## F-terminated m-ZrO2(-111) (18.0 F nm⁻²), ligand transfer F* + SiCl4 → Cl* + SiFCl3, which hands Cl to a top Zr atom (originally bonded to 5 F and 3 O; already with 2 Cl in place of as many F), A = 1.33 nm² per surface cell
RPBE//r2SCAN+rVV10 results
remark: r2SCAN+rVV10 missed its lab check on barriers; a higher saddle may lie on the way; a lower path may exist; the saddle may be that of another motion; the starting surface has a lower form; the surface is metastable, as it has a lower form
barrier height measured from the adsorbed state: 3.36 eV
transition state energy with respect to the separated reactants: 3.72 eV
barrier for the reverse step, starting from the adsorbed products: 2.36 eV
overall activation barrier including product desorption (maximum energy increase from any state to a subsequent one): 3.72 eV

## Zr(0001)/w-ZnO(0001)/Zr(0001) junction in short circuit, thickness 8 cation planes, hcp Zr electrodes strained to the film's lattice, monodomain
LDA on r2SCAN+rVV10 geometries results
remark: the same calculation in HSE06 missed its lab check; an interface reacted; sensitive to the k-mesh; a band edge is near the Fermi level in r2SCAN+rVV10, so carriers may spill into the film
electron SBH at the interface on the tail side of the polarization vector: -0.42 eV
electron SBH at the interface on the head side of the polarization vector: -0.45 eV
p-type Schottky barrier with polarisation pointing away from the interface: 1.18 eV
φBp at the interface where P points from the film into the electrode: 1.20 eV

## α-quartz SiO2(10-10) (vicinal silanol density 7.6 nm⁻²), C atom (in C5H16NSi, which has no bond to the surface; bonded to 3 H and Si; C-Si 1.86 Å) of reacted SiMe3(NMe2) (turned into C5H16NSi (with H from the slab, with no bond to the surface)), θ = 0.76 nm⁻²
PBEsol ΔSCF on r2SCAN+rVV10 geometries results
remark: its lab check passed, but had no case like this; other products may be lower
C 1s core ionization energy (relative to the vacuum level of the surface with no adsorbate, calibrated using one experimental peak): 290.98 eV

## TiAlN2 (I41/amd), B migration by the interstitial mechanism, on the way B takes a site of N and pushes that atom out, in the fastest direction, within the (001) plane, under 1 bar each of B2H6 and H2, as if the solution stayed dilute and no compound formed
PBEsol + harmonic transition-state theory on rescaled r2SCAN geometries and vibrations results
remark: not checked against measurements
common logarithm of the permeability coefficient in atoms per metre per second at 100 °C: -54.8
common logarithm of the permeability coefficient in atoms per metre per second at 400 °C: -18.0
common logarithm of the permeability coefficient in atoms per metre per second at 800 °C: -0.8

## rutile TiO2 with 1 Y for Ti and 1 Cl for O in 16 formula units, lowest arrangement found, stress-free, space group Cm, the ideal rutile cell's axes a ≤ b, single domain at 0 K and fixed strain
LDA results
remark: the same calculation in r2SCAN+rVV10 missed its lab check; the rutile cell can't hold a distortion that may lower it; the cell is polar, so this may be a frozen ferroelectric's response; its symmetry isn't settled; undoped rutile TiO2 comes out much too soft
b-axis relative permittivity between −1 and +1 MV/cm: 112
induced dipole moment per unit volume along b at 1 MV/cm (dielectrically stiffer sense): 9.59 μC/cm²
energy-storage density W at E = 1 MV/cm (E ∥ b, stiffer polarity): 3.68 J/cm³
induced polarization ΔP at E = 1 MV/cm in the more polarizable sense of b: 10.06 μC/cm²
dielectric energy density at 1 MV/cm applied in the more easily polarised sense of the b axis: 3.94 J/cm³

## polar Pca2₁ ZrO2 containing Er on 6.25% of cation sites together with compensating O-site vacancies on 1.56% of O sites, +2% biaxially strained (111) film, disorder represented by a single Zr30Er2O63 SQS, concerted polarization flip, polar and spacer layers exchanging roles
LDA results
remark: not checked against measurements
ΔEsw (switching barrier): 14.5 meV per formula unit
energy offset of the reversed-polarization state from the starting state, without dopant migration: 11.1 meV per formula unit
spontaneous polarization Ps (half the switched charge along c): 43.1 μC/cm²

## HfO2 (Pca21), polar orthorhombic structure, axes b < c < a, in tension along [001], other stresses relaxed
r2SCAN results
ε_trans along [100] at ε_axial = +1%: -0.2 %
ε_trans along [100] at ε_axial = +2.5%: -0.5 %
ε_trans along [100] at ε_axial = +5%: -0.8 %
ε_trans along [100] at ε_axial = +7.5%: -1.0 %
ε_trans along [100] at ε_axial = +8.8%: -1.1 %
ε_trans along [100] at ε_axial = +9.1%: -1.1 %

## a-HfO2/a-InGaZnO4 stack, added O atom (bonded to 3 Hf at 2.03 to 2.28 Å; 5.7 Å into the amorphous HfO2 from the interface) at interstitial O (charge -2; 5.8 Å into the amorphous HfO2 from the interface) in a stack
r2SCAN ΔSCF on HSE06 geometries results
remark: atoms' shifts narrowly missed their lab check; one small model of the interface; includes a wider rearrangement of the stack; atoms move off their sites
ΔEB(O 1s) referenced to the average line position inside the a-HfO2 layer without the defect: -0.47 eV

## NiCl2 adsorbed on Ni/Si-terminated NiSi(111) precovered with 3.5 N(CH3)2 per nm², 1.16 nm² cell
rev-vdW-DF2 results
remark: the layer rearranges into a higher form than its reference, and a lower one may exist; it may split as it lands
minimum adsorbate–surface Ni–Si distance: 2.26 angstrom
shortest nickel-nickel bond from adsorbate to surface: 2.53 angstrom
minimum adsorbate–surface Cl–Ni distance: 2.51 angstrom
minimum adsorbate–surface Cl–Si distance: 2.16 angstrom
maximum Ni-Cl bond length within the adsorbate: 2.56 angstrom

## cubic yttrium sesquioxide (Ia-3), Si–Si complex (Si_Y–Si_Y), charge +2, C1 symmetry, local vibrational mode: the 4th highest of 8
r2SCAN results
remark: its lab check passed, but had no case like this
isotopic shift of the harmonic frequency on replacing both ²⁸Si atoms of the defect with ³⁰Si: -11.3 cm^-1

## B1 magnesium monoxide, Hg atom occupying a Mg lattice site, charge +2, spin 1, about Oh symmetry, nucleus: O with 5 Mg at 2.13 to 2.16 Å and 1 Hg at 2.15 Å, 2.15 Å from the atom with the most spin, mean of 6 alike
HSE06 results
integrated p spin density inside the atomic PAW sphere: 0.216 electrons

## amorphous gallium zinc oxide with an atomic Ga:Zn ratio of 1:2, Zn atom (bonded to 4 O at 1.93 to 2.07 Å), no defects, quench #6
r2SCAN with semicore states results
remark: such values missed their lab check; a learned potential made the glass
⁶⁷Zn NQCC (C_Q): 21.3 MHz

## transition state of the gas-phase abstraction Ru(EtCp)(dmpd) + F → Ru(CH3C(CH2)CHC(CH2)CH2)(EtCp) + HF, doublet path; dmpd: 2,4-dimethylpentadienyl
ωB97X-D3(BJ) results
imaginary-mode wavenumber (magnitude): 954 cm^-1
Hirshfeld fragment charge (first reactant): 0.41 e
spin density summed over the first reactant's atoms: 1.00

## amorphous indium zinc oxide with an atomic In:Zn ratio of 2:1, O atom (bonded to 3 In and 1 Zn; 3.04 Å from the defect) at an O vacancy holding one H (charge +1; as H on metal; the missing O was bonded to 4 In and 1 Zn; nearest metals Zn at 2.1 Å, In at 2.3 Å, In at 2.3 Å, In at 2.5 Å and In at 2.7 Å)
r2SCAN results
remark: such values missed their lab check; a learned potential made the glass; the sign means little, as η is near 1
electric quadrupole coupling constant C_Q of the O-17 nucleus: -0.64 MHz
quadrupolar asymmetry parameter ηQ: 0.90

## •N≡Ga3 center near the SiO2 interface with polar GaN surfaces, 0.8 Å into the GaN from interface 2, the N face, (000-1), of GaN against SiO2, total charge 0, reaction: N-H + H′2 → N-H′ + HH′
RPBE + transition-state theory with a kT/h prefactor results
remark: one path at one site in one model; not checked against measurements
log10 of the ZPE-corrected forward rate constant in s⁻¹ at 125 °C: -14.6
log10 of the ZPE-corrected forward rate constant in s⁻¹ at 400 °C: -3.1
zero-point-corrected log10 of the reverse reaction rate in s⁻¹ at 125 °C: -14.5
zero-point-corrected log10 of the reverse reaction rate in s⁻¹ at 400 °C: -3.1

## β-phase Si3N4 (0001) surface with areal densities of 6.0 NH2/nm² and 6.0 NH/nm², band of the bend of NH bonded to two Si (the 4th highest in wavenumber of 4 such; one mode per cell) at the reacting site after the step N-H* + SiCl4 → N-SiCl3* + HCl, A_cell = 1.5 nm²
PBEsol results
remark: such values missed their lab check in r2SCAN+rVV10; the product may have lower forms
harmonic vibrational wavenumber ν̃: 993 cm^-1